* aluminum vanadate [P2/c, monoclinic]: TASK electron band mass 2.39 m₀
* CdHgZn5S7 [R3m]: GGA-PBEsol electron band mass 0.13 m₀